First-principles data

We ran DFT-HSE06 on a Ba dopant on a Hf site adjacent to a Ba dopant on a Hf site in monoclinic HfO₂ (charge -1, spin 1/2, about C1 symmetry, nucleus: Hf with 8 O at 2.12 to 2.32 Å, 2.32 Å from the atom with the most spin) (remark: this charge is never the stable one; the isotropic part lacks core polarization) and found that its isotropic ¹⁷⁷Hf hyperfine coupling a is -15.7 MHz and its axial ¹⁷⁷Hf hyperfine coupling b (A∥ = a + 2b) is -0.71 MHz.